First-principles data

crystal, system, method, remark, "solute segregation energy, referenced to a substitutional site in bulk Cu (negative values favour segregation) [eV]"
Pb at the Σ9 symmetric tilt grain boundary with [1-10] tilt axis and (221) habit plane in fcc Cu, "solute at the most compressed Cu site of the GB, 1 atom per 0.77 nm²", r²SCAN, this method missed its lab check, 0.09